Simulation summary

Within r²SCAN+rVV10, AsSBr (space group P2<sub>1</sub>/c) is found to have a specific isochoric heat capacity c<sub>v</sub> at T = 298 K of 0.372 J g⁻¹ K⁻¹.
Within r²SCAN+rVV10, B<sub>2</sub>S<sub>2</sub>O<sub>9</sub> (space group C2) is found to have a specific isochoric heat capacity c<sub>v</sub> at T = 298 K of 0.752 J g⁻¹ K⁻¹.
Within r²SCAN+rVV10, ordered Mg<sub>0.5</sub>Zn<sub>0.5</sub>Te (space group Cm) is found to have a specific isochoric heat capacity c<sub>v</sub> at T = 298 K of 0.275 J g⁻¹ K⁻¹.
MgSn(PO<sub>4</sub>)<sub>2</sub> (space group C2/m) was studied in DFT-r2SCAN, where its specific isochoric heat capacity c<sub>v</sub> at T = 298 K equals 0.577 J g⁻¹ K⁻¹.
Within DFT-r2SCAN, stannite Cu<sub>2</sub>FeSnS<sub>4</sub> is found to have a specific isochoric heat capacity c<sub>v</sub> at T = 298 K of 0.423 J g⁻¹ K⁻¹.
Mg<sub>14</sub>NiVO<sub>16</sub> (space group P4/mmm) was studied in r²SCAN+U, where its specific isochoric heat capacity c<sub>v</sub> at T = 298 K equals 0.838 J g⁻¹ K⁻¹.
Within r²SCAN+rVV10, Ba<sub>2</sub>CaAl<sub>2</sub>P<sub>4</sub> (space group C2/m) is found to have a specific isochoric heat capacity c<sub>v</sub> at T = 298 K of 0.411 J g⁻¹ K⁻¹.
NaPO<sub>3</sub>NH<sub>3</sub> (space group P6<sub>3</sub>) was studied in DFT-r2SCAN, where its specific isochoric heat capacity c<sub>v</sub> at T = 298 K equals 0.950 J g⁻¹ K⁻¹.
Within r²SCAN+rVV10, EuIBr (space group Pnma) is found to have a specific isochoric heat capacity c<sub>v</sub> at T = 298 K of 0.205 J g⁻¹ K⁻¹.
Within DFT-r2SCAN, BaSrMgSi<sub>2</sub>O<sub>7</sub> (space group P2<sub>1</sub>) is found to have a specific isochoric heat capacity c<sub>v</sub> at T = 298 K of 0.505 J g⁻¹ K⁻¹.
K<sub>4</sub>PbO<sub>4</sub> (space group P-1) was studied in DFT-r2SCAN, where its specific isochoric heat capacity c<sub>v</sub> at T = 298 K equals 0.470 J g⁻¹ K⁻¹.
LaUO<sub>2</sub>Cl<sub>2</sub> (space group P4mm) was studied in r²SCAN+U, where its specific isochoric heat capacity c<sub>v</sub> at T = 298 K equals 0.279 J g⁻¹ K⁻¹.